Computed values

a parallel bilayer of MgCl2 on GaS in AbbA CaB stacking, sites lettered from the bottom, anions in capitals, strained to a common lattice / r²SCAN+rVV10 (remark: not checked against measurements) / energy measured from the AbbA BcA stacking sequence: 0.59 meV per unit cell / vdW gap d_vdW (atomic plane to atomic plane): 3.177 angstrom / potential step ΔV (upper minus lower vacuum): 90.8 mV / frequency of the shearing vibration between rigid layers: 18.0 cm^-1 / interlayer breathing mode frequency in the rigid-layer approximation: 36.1 cm^-1 / areal density of electrons transferred from the bottom to the top layer: -2.40 ×10¹² cm⁻²